Computed values

We ran r2SCAN+rVV10 on a neutral O vacancy (site 2 of 2) in K2PbCr2O8 (R-3m) (26-atom cell) and found that its computed largest energy gap near the Fermi level is 1.445 eV and its computed energy of the lowest unoccupied state relative to the highest occupied state is 0.345 eV.

We ran HISS+SOC on a substitutional Zn impurity at the Hg site (Zn_Hg) in Cu₂HgSiSeTe₃ (Cm, No. 8) (1/4 substitution) and found that its computed largest energy gap near the Fermi level is 1.037 eV and its computed energy of the lowest unoccupied state relative to the highest occupied state is 1.037 eV.

When a substitutional Se impurity at the S site (Se_S) (site 2 of 2) in Rb₂Ag₂GeS₄ (C2/c, No. 15) (1/16 substitution) is calculated with r2SCAN+D3(BJ)-ATM, the computed largest energy gap near the Fermi level is 2.363 eV and the computed energy of the lowest unoccupied state relative to the highest occupied state is 2.363 eV.

We ran HISS on a substitutional As impurity at the Sb site (As_Sb) in Ca₂MnSbO₆ (C2/m, No. 12) (1/4 substitution) (remark: not the ground state) and found that its computed largest energy gap near the Fermi level is 3.282 eV, its computed energy of the lowest unoccupied state relative to the highest occupied state is 3.282 eV, its net spin magnetisation per cell is 16 μ_B and its largest atomic spin magnetic moment is 3.485 μ_B.